Ni3B(100) surface [Cmcm], d_slab = 6.8 Å
functional: DFT-HSE06
remark: doubtful: it includes the strain energy of another functional's geometry
surface energy: 2.67 J/m2

TaSiP(100) surface [P4/nmm], d_slab = 5.1 Å
functional: mBEEF
remark: doubtful: it includes the strain energy of another functional's geometry
surface energy: 2.20 J/m2

Sr3Cu4Al2(110) surface [C2/m], d_slab = 12.0 Å
functional: DFT-PBEsol
surface energy: 1.01 J/m2

La4InTe3(100) surface [I4/mmm], d_slab = 12.8 Å
functional: DFT-PBEsol
surface energy: 0.55 J/m2

Hf2IrSi2(100) surface [Immm], d_slab = 3.8 Å
functional: DFT-PBEsol
surface energy: 2.64 J/m2

PbSnTe2 [R-3m], (11-20) surface, 11.2 Å film
functional: DFT-HSE06
remark: doubtful: it includes the strain energy of another functional's geometry
surface energy: 0.35 J/m2

AlB2-type TiB2(10-11) surface [P6/mmm], d_slab = 10.1 Å
functional: DFT (LDA)
remark: doubtful: it includes the strain energy of another functional's geometry
surface energy: 3.71 J/m2

beta-Be3N2(10-10) surface, d_slab = 7.4 Å
functional: PET-OMat-S (machine-learned potential)
surface energy: 1.65 J/m2